| Crystal | Symmetry | System | Theory | Remark | Result |
|---|---|---|---|---|---|
| cubic ScAuCuGa | F-43m | (110)-oriented surface, 11.2-Å-thick slab | DFT-LDA | - | WF 4.31 eV |
| MgZnO2 | Pmma | (100) surface, 10.6 Å film | rigid-ion Morse (force field) | - | γ_surf 1.06 J/m2 |
| InAl3Te4 | P63mc | As substituting for Te (site 1 of 4), 1 in 24 | HSE06+D3(BJ) | - | computed maximum gap around the Fermi energy 0.771 eV; computed HOMO-LUMO gap 0.000 eV |
| hexagonal Cd3S2Te | P63mc | (10-10)-oriented surface, 11.1-Å-thick slab | DFT-LDA | - | IP 5.36 eV |
| Co3Cu4 | R3m | (11-20) surface, 5.0 Å film | r2SCAN+rVV10 | - | WF 4.48 eV |
| monoclinic BaPb3O4 | Pm | - | SevenNet-l3i5+D3(BJ) (machine-learned potential) | - | formation energy -1.54 eV atom⁻¹ |
| MnIr8 | I4/mmm | neutral Ir vacancy (next to 11 Ir and 1 Mn), 27-atom cell | GGA-PBEsol | doubtful | total spin moment m_s of the cell 4.624 Bohr magnetons |
| monoclinic InAlTe3 | P21/c | (010)-oriented surface, 16.2-Å-thick slab | r²SCAN | doubtful: the cells may differ in a second way, such as a distortion that only some of them made, so their differences needn't come from the stated change | IP 5.72 eV |
| Fe2Si | P-3m1 | Sb substituting for Si, 16.7% Sb | r²SCAN | - | average DOS within approximately ±0.4 eV of the Fermi level 0.630 states/eV per atom; near-E_F spin polarization -39.06 %; total spin moment m_s of the cell 25.58 Bohr magnetons; max. atomic spin moment m_s 2.839 Bohr magnetons |
| trigonal Rh2In2Sn | P-3m1 | (10-10)-oriented surface, 7.7-Å-thick slab | HISS+SOC | doubtful: it includes the strain energy of another functional's geometry | γ_surf 1.46 J/m2 |
| monoclinic Hf4NiGe4 | C2/m | Zr-for-Hf substitution (14-fold site), sublattice concentration 1/12 | r²SCAN | - | average DOS within approximately ±0.4 eV of the Fermi level 0.425 states/eV per atom |
| tetragonal TiMnGa4 | P4/mmm | vanadium-for-Ti substitution, sublattice concentration 1/4 | r2SCAN+rVV10 | doubtful: the cells may be in different spin or electronic states, so their differences needn't come from the stated change | average DOS within approximately ±0.4 eV of the Fermi level 0.424 states/eV per atom; total spin moment m_s of the cell 3.447 Bohr magnetons |